DFT results

formula	symmetry	case	theory	result
Al₂SeS	#187	(0001) biaxial strain, ε = +2.25%	GW (G₀W₀@PBE)	computed minimum direct band gap 3.019 eV
cubic dititanium carbide	-	+1% biaxial (001) strain at constant perpendicular cell length	PBEsol	D(E) averaged from about 0.4 eV below to about 0.4 eV above E_F 0.528 states/eV per atom; E_strained − E_unstrained 2.497 meV/atom; direction-averaged in-plane stress σ_ip (positive for tension) 3.169 GPa